Calculated properties

r²SCAN+rVV10 gives AsCrS₄ [C2/m, No. 12] (C2 before optimization) a density of 3.363 g/cm³, a mean distance to the nearest neighbour of 2.215 Å, a lattice constant a of 11.29 Å, a lattice constant b of 7.264 Å, a lattice constant c of 6.144 Å and a β of the conventional cell of 90.89 °.
HSE06 hybrid DFT gives Ag₂CaGeS₃Se [P2₁, No. 4] a density of 4.306 g/cm³, a mean distance to the nearest neighbour of 2.380 Å, a lattice constant a of 7.038 Å, a lattice constant b of 6.666 Å, a lattice constant c of 8.283 Å and a β of the conventional cell of 91.62 °.
HSE06 hybrid DFT gives N₆NiSi₆Zn [Fm3̄m, No. 225] a density of 1.544 g/cm³, a mean distance to the nearest neighbour of 1.635 Å, a lattice constant a of 11.74 Å and a mean distance from the Si site to its first shell of neighbours of 1.547 Å.
r2SCAN meta-GGA predicts that hafnium zirconium niobium antimonide (HfZrNbSb) [I4/mmm, No. 139] has a density of 9.630 g/cm³, a mean distance to the nearest neighbour of 3.013 Å, a lattice constant a of 5.165 Å, a lattice constant c of 12.53 Å and a mean distance from the Hf site to its 10 nearest neighbours of 3.043 Å.
r2SCAN meta-GGA gives TaMnAu₆ intermetallic [C2/m, No. 12] a density of 17.16 g/cm³, a mean distance to the nearest neighbour of 2.839 Å, a lattice constant a of 8.879 Å, a lattice constant b of 4.210 Å, a lattice constant c of 8.322 Å and a β of the conventional cell of 118.1 °.
GGA-PBEsol gives Cd3MgS3Se [Amm2] a density of 4.439 g/cm³, a mean distance to the nearest neighbour of 2.514 Å, a lattice constant a of 4.145 Å, a lattice constant b of 8.285 Å, a lattice constant c of 11.69 Å and a mean distance from the Mg site to its 4 nearest neighbours of 2.484 Å.
HSE06 hybrid DFT predicts that AcInOSe2 [P4/nmm] has a density of 7.055 g/cm³, a mean distance to the nearest neighbour of 2.504 Å, a lattice constant a of 4.226 Å, a lattice constant c of 13.60 Å and a mean distance from the Se site to its first shell of neighbours of 2.542 Å.
r2SCAN meta-GGA predicts that rubidium iridium bromide (Rb₂IrBr₅) [P4/mmm, No. 123] has a density of 4.535 g/cm³, a mean distance to the nearest neighbour of 2.797 Å, a lattice constant a of 7.394 Å, a lattice constant c of 5.108 Å and a mean distance from the Rb site to its 10 nearest neighbours of 3.664 Å.
r2SCAN meta-GGA gives Cs2CdPH [P21/m] a density of 4.092 g/cm³, a mean distance to the nearest neighbour of 2.540 Å, a lattice constant a of 7.744 Å, a lattice constant b of 4.398 Å, a lattice constant c of 10.39 Å and a β of the conventional cell of 109.9 °.
r2SCAN meta-GGA gives Ta₃Fe intermetallic [Pm3̄n, No. 223] a density of 15.41 g/cm³, a mean distance to the nearest neighbour of 2.601 Å, a lattice constant a of 5.053 Å and a mean distance from the Fe site to its 12 nearest neighbours of 2.825 Å.
r2SCAN meta-GGA gives Au₂ZnGa₃ intermetallic [Pn3̄m, No. 224] a density of 9.979 g/cm³, a mean distance to the nearest neighbour of 2.624 Å, a lattice constant a of 6.059 Å and a mean distance from the Ga site to its 4 nearest neighbours of 2.624 Å.
r2SCAN meta-GGA predicts that calcium hafnium zirconium oxide (Ca₃HfZrO₇) [I4mm, No. 107] has a density of 4.965 g/cm³, a mean distance to the nearest neighbour of 2.136 Å, a lattice constant a of 4.082 Å, a lattice constant c of 20.15 Å and a mean distance from the Zr site to its 6 nearest neighbours of 2.052 Å.